DFT results

Task: estimate the r2SCAN+rVV10 result for (Na, Nb) co-substituted perovskite CaTiO<sub>3</sub> (4 Na on Ca sites and 4 Nb on Ti sites per 8 formula units) (one quasi-random cell, stress-free, space group P1) (remark: not checked against measurements).
Answer: ECN of Na 7.7, Δr<sub>max</sub>(Na) from the ideal site 0.22 Å, mean distance between titanium and its coordinating neighbours 1.945 Å, minimum Ti bond distance d<sub>min</sub> 1.817 Å, ECN of Ti 5.6 and Δr<sub>max</sub>(Ti) from the ideal site 0.15 Å